DFT results

A sheet of HfPtSe3Te in Cm (2 layers) was studied in r2SCAN+D3(BJ) (remark: doubtful), where its work function equals 4.8 eV.
A neutral missing hafnium atom in Ag2Cs2HfSe4 in C222, No. 21 (36-atom cell, from the pure elements) was studied in HSE (remark: doubtful: it includes the strain energy of another functional's geometry), where its ΔEf equals 7.3 eV.
A neutral aluminum antisite on the arsenic site (site 1 of 7) in Al2As7Ga4In in R3m, No. 160 (42-atom cell, from the pure elements) was studied in r2SCAN+D3(BJ) (remark: doubtful: it includes the strain energy of another functional's geometry), where its ΔEf equals 2.7 eV.
A substitutional lithium impurity at the copper site (site 1 of 2) in Cu3O5Sr2 in Cmmm, No. 65 (1 in 12) was studied in r²SCAN, where its unit-cell edge length a equals 3.902 Å, its cell parameter along the b axis equals 19.43 Å, its unit-cell parameter c equals 3.464 Å, its average distance from the dopant site to its 4 nearest neighbors equals 2.042 Å and its change in average atomic volume equals -0.140 %.
The (010) surface of BrF2NaSn in P2_1/m, No. 11 (8.1 Å film) was studied in DFT-LDA, where its ionization energy equals 5.9 eV.
Co2InY2 in P4/mbm, No. 127 was studied in HISS (remark: doubtful: it relaxed to a cell whose proportions differ from the given one's by over 8%), where its net magnetization equals 0.5 μ_B/atom.
A substitutional lutetium impurity at the vanadium site in O2V(R) (1 in 8) was studied in PBEsol+U, where its DOS near EF (about ±0.4 eV) equals 0.175 states/eV per atom, its DOS spin polarization near EF equals 99.45 %, its total magnetic moment per cell equals 6 Bohr magnetons and its largest on-site spin moment equals 1.129 Bohr magnetons.
Within HSE, a neutral Sc vacancy in Sc2CoNiGa10 in P4/mmm (28-atom cell, from the pure elements) (remark: doubtful: it includes the strain energy of another functional's geometry) is found to have a ΔEf of 2.5 eV.
Within HSE, a neutral Ni vacancy in CoNiGe4 in Fmmm (24-atom cell, from the pure elements) (remark: doubtful: it includes the strain energy of another functional's geometry) is found to have a ΔEf of 0.9 eV.
Within mTASK, a neutral silicon antisite on the molybdenum site (14-fold site) in Mo3Si4 in I4/mmm, No. 139 (35-atom cell) is found to have a DOS near EF (about ±0.4 eV) of 0.226 states/eV per atom.
A substitutional zinc impurity at the tin site (site 3 of 3) in Ag3AlCa2Sn4 in C222, No. 21 (1 in 12) was studied in r²SCAN, where its DOS near EF (about ±0.4 eV) equals 0.252 states/eV per atom.
Within mBEEF, a neutral copper antisite on the gallium site (5-fold site) in CuGa3Pd4Y2 in P-4m2, No. 115 (40-atom cell) is found to have a DOS near EF (about ±0.4 eV) of 0.474 states/eV per atom.
The (0001) surface of MgNi3 in P6_3/mmc, No. 194 (8.2 Å film) was studied in DFT-LDA, where its DOS near EF (about ±0.2 eV) equals 1.256 states/eV per atom, its DOS spin polarization near EF equals -49.93 %, its largest on-site spin moment equals 0.453 Bohr magnetons, its E_MCA (positive: easy axis, negative: easy plane) equals -0.025 meV atom⁻¹, its magnetocrystalline anisotropy energy per unit film area (positive for an easy axis) equals -0.291 mJ/m² and its orbital moment of the most magnetic element equals 0.035 Bohr magnetons.
The (100) surface of Ru2V5 in C2/m, No. 12 (4.6 Å film) was studied in GGA-PBEsol, where its work function equals 4.1 eV.
Within GGA-PBEsol, a substitutional germanium impurity at the phosphorus site in O8P2SrTi in C2/c, No. 15 (1 in 8) is found to have a substitution energy of 5.1 eV.
Within r2SCAN+D3(BJ)+SOC, the (110) surface of Ti2GeSi3 in Pmm2 (9.0 Å film) is found to have a work function of 4.0 eV.